{"compound": "OH-terminated amorphous SiO₂ (4.1 OH nm⁻²)", "system": "C atom (in C2H6ClSi; bonded to 3 H and Si; one of 2 alike) of the adsorbed product of the step O-H* + SiMe3Cl → O-SiMe2Cl* + CH4, adsorption density 0.69 nm⁻²", "method": "r2SCAN ΔSCF on r2SCAN+rVV10 geometries", "remark": "not checked against measurements; one small patch, and a learned potential made the glass; the surface is metastable, as it has a lower form; the product may have lower forms", "C 1s XPS chemical shift vs. C bonded to 3 H and one Si in gas-phase TMCS [eV]": 0.01, "initial-state part of the C 1s shift (relative to C bonded to 3 H and Si in gaseous SiMe3Cl) [eV]": 0.60, "final-state (screening) part of the C 1s shift (relative to C bonded to 3 H and Si in gaseous SiMe3Cl) [eV]": -0.59}